Calculated properties

Crystal; Space group; System; Theory; Remark; Result
pseudomorphic Ni overlayer on Nb(110); -; -; RPBE; the same calculation in r2SCAN+rVV10 missed its lab check on wetting; "formation energy per atom of monolayer 1 relative to the unstrained bulk metal (negative = wetting) -0.23 eV; per-atom energy of added monolayer 2 with the unstrained bulk metal as zero 0.61 eV; per-atom energy of added monolayer 3 with the unstrained bulk metal as zero 0.34 eV; surface energy change Δγ at 1 ML, with the film metal referenced to its bulk -0.47 J/m2; Eb(1 ML) = (E_slab + N E_atom − EML/slab)/N 4.36 eV; E_buried − E_overlayer per film atom, for the first monolayer under the top substrate layer 0.42 eV"
amorphous In-Ga-Zn-O (In:Ga:Zn = 2:1:1); -; "O atom (bonded to 1 In, 1 Ga and 1 Zn; 2.86 Å from the defect) at an O vacancy (charge 0; the missing O was bonded to 4 In; nearest metals In at 1.7 Å, In at 1.9 Å, In at 2.4 Å, In at 2.7 Å and In at 3.6 Å)"; HSE06 on r2SCAN geometries; "such values missed their lab check; a learned potential made the glass"; C_Q(¹⁷O) 2.92 MHz
amorphous AlOF; -; reaction Al(acac)2* + F* → Al vacancy + AlF(acac)2(g) at a top Al atom (originally bonded to 4 F and 2 O), in a rebuilt form of the surface, 1.39 nm² cell; ωB97M-V//r2SCAN+rVV10; "not checked against measurements; a state may be metastable; one site of one small amorphous model"; etch product desorption energy 5.04 eV
a free-standing (111) film of 5 cation layers cut from polar orthorhombic (Pca21) ZrO2; -; polar axis c, with 1 × (O²⁻ added on the positive face and O²⁻ taken off on the negative face) per 46 Å² cell; LDA on r2SCAN+rVV10 geometries; "not checked against measurements; includes the effect of the field from its faces' net charge"; "surface excess energy per unit area relative to the parent crystal, averaged over both sides 1.496 J/m2; E_rel (reference: bulk monoclinic P21/c) 467.2 meV per cation; reaction energy per pair of charges placed on the surfaces, relative to the clean slab (negative if favourable) -0.219 eV"
antipolar ZrO2 (orthorhombic, Pbca, No. 61) with cation-site occupancies of 3.12% La and 3.12% Gd and a compensating O-site vacancy fraction of 1.56%; -; stress-free, one quasi-random Zr30LaGdO63 cell; LDA; "not checked against measurements; 4f levels left out"; calculated band-gap energy (counting any defect levels) 3.50 eV
gas-phase reaction Ti(C5Me5)(OMe)3 + SiH4 → Ti(C5Me5)H(OMe)2 + SiH3(OMe); -; -; PBE0-D3(BJ); not checked against measurements; "heat of reaction at 298 K (ΔH, negative if exothermic) 46.7 kJ/mol; ΔrS(298 K, 1 bar) 33 J/(mol K)"
a stack of MoS2, WS2 and MoS2 (bottom to top) in AbA CaC AcA stacking; -; sites lettered from the bottom, anions in capitals, strained to a common lattice; LDA; not checked against measurements; "a 3.124 Å; Δφ (electrostatic potential in vacuum, above minus below) 82.3 mV; perpendicular 2D polarization P⊥ (positive from bottom to top) 0.729 pC/m"
Hf0.5Zr0.5O2, polar orthorhombic phase (Pca21); -; (101) film at -2% biaxial strain, one quasi-random Hf16Zr16O64 cell, single domain, axis 1 the long one and 3 along the polarization as counted from fluorite; r²SCAN; not checked against measurements; "stress-form piezoelectric constant (e33) -1.65 C m⁻²; stress-form piezoelectric constant (e31) -1.71 C m⁻²; stress-form piezoelectric constant (e32) -2.00 C m⁻²; stress-form piezoelectric constant (e15) -0.29 C m⁻²; stress-form piezoelectric constant (e24) 0.66 C m⁻²"
Cu; No. 225; freestanding 1.79-nm-thick (100)-oriented thin film, 10 atomic layers, 300 K, current along [011]; RPBE on rescaled r2SCAN geometries; not checked against measurements; "Sharvin conductance per width GSh/W at a Fermi-level offset of -0.2 eV 24.8 G₀/nm; Sharvin conductance per width GSh/W at a Fermi-level offset of -0.1 eV 25.2 G₀/nm; Sharvin conductance per width GSh/W at a Fermi-level offset of +0.1 eV 26.6 G₀/nm; Sharvin conductance per width GSh/W at a Fermi-level offset of +0.2 eV 26.8 G₀/nm"
amorphous Si3N4 with surface densities of 4.3 NH2 and 4.3 NH per nm²; -; reaction N-H* + SiH4 → N-SiH3* + H2, 1.16 nm² cell, gas at 10 Pa; transition-state theory on rev-vdW-DF2//r2SCAN+rVV10; "not checked against measurements; its edge-sharing tetrahedra may be unusually reactive; one patch of a glass that a learned potential made; the slab has a lower form"; log10 k_des (k_des in s⁻¹) for the gaseous product at 250 °C 12.6
fluorine interstitial in low-density a-InGaZnO4 with a density of 5.53 g cm⁻³; -; at a site where it rests at charge -1 as a fluoride ion, with F bonded to Zn at 2.01 Å, In at 2.06 Å, Fermi level at the conduction band minimum, against ½F2; DD-PBE0; "a learned potential made the glass; not checked against measurements; one site in one model"; defect formation energy, q = -1 -4.38 eV
the gas-phase ion-pair formation e⁻ + B(OMe) → B⁺ + OCH3⁻ + e⁻; -; -; r2SCAN-D4//ωB97X-D3(BJ); not checked against measurements; Eth (thermochemical, 0 K) 13.42 eV